DFT results

* Fe$_{2}$NiGa (110) surface [F$\bar{4}$3m], 4.0 Å film: r²SCAN largest single-site spin moment (m$_{max}$) 3.039 μB
* Ni2Au3CuSn6 [P-31m], Ag substituting for Au (next to 2 Ni and 6 Sn), 1 in 9: r²SCAN length of lattice vector a 7.190 Å, unit-cell parameter c 5.331 Å, average distance from the impurity site to the 8 nearest atoms 2.804 Å, ΔV/V (per-atom volumes) 0.057 %
* Y$_{3}$Sc$_{5}$N$_{8}$ [Cm], carbon substituting for nitrogen (CN) (site 4 of 8), 1 in 16: DFT-LDA calculated highest occupied to lowest unoccupied eigenvalue gap 0.000 eV
* CdInGaGeN4 [I-4]: BLYP+D3 average electron effective mass 0.06 m₀